First-principles data

Within MACE-MPA-0 (machine-learned potential), Ba3Sc2Cu2O5S2 (I4/mmm) is found to have a stiffness matrix element C44 of 43.76 GPa, a Poisson's ratio (Voigt–Reuss–Hill average) of 0.283, a vL (polycrystal) of 5.040 km s⁻¹, a vt (polycrystal) of 2.771 km s⁻¹ and a θD^el of 357.4 K.
Rh2RuAl4 (R3m) (+1% biaxial strain in the (0001) plane) was studied in PBEsol, where its strain energy per atom equals 2.738 meV per atom and its average in-plane stress (σxx + σyy)/2 (tensile > 0) equals 3.035 GPa.